DFT results

| crystal | space group | case | method | remark | electronic DOS in a window of about ±0.2 eV centered on the Fermi energy [states/eV per atom] |
|---|---|---|---|---|---|
| HfTa4Nb5 | P4/mmm | (101) surface, 6.4 Å film | HSE | - | 0.919 |
| Ca7Pd2Au2 | Imm2 | (010) surface, 7.6 Å film | GAM | - | 0.775 |
| (10-10) ZrTa<sub>2</sub> surface | No. 194 | t<sub>film</sub> = 4.8 Å | LDA | - | 1.413 |
| (100) LaZnNiGe<sub>2</sub> surface | No. 119 | t<sub>film</sub> = 8.3 Å | r²SCAN | - | 0.528 |
| (110) ordered Ta<sub>1.5</sub>Nb<sub>0.5</sub>Mo surface | No. 123 | t<sub>film</sub> = 9.1 Å | vdW-DF-cx | - | 0.990 |
| ScHfRuCo | F-43m | (110) surface, 8.9 Å film | optB86b-vdW | - | 0.794 |
| (11-20) epsilon-Ni<sub>3</sub>N surface | - | t<sub>film</sub> = 6.8 Å | r²SCAN | - | 0.678 |
| (100) SrScSb surface | No. 129 | t<sub>film</sub> = 4.5 Å | WC | - | 1.289 |
| (110) In<sub>2</sub>GeSTe<sub>2</sub> surface | No. 107 | t<sub>film</sub> = 8.9 Å | SG4 | doubtful: the cell's symmetry or starting geometry may have kept it from a lower structure | 0.373 |
| (001) NbVMo<sub>3</sub> surface | No. 63 | t<sub>film</sub> = 4.4 Å | r²SCAN | - | 1.081 |
| Hf2TaS3Se3 | R3 | - | r2SCAN+D3(BJ) | - | 0.398 |
| (100) CaZn<sub>2</sub>GaSi surface | No. 119 | t<sub>film</sub> = 8.0 Å | r²SCAN | doubtful | 0.277 |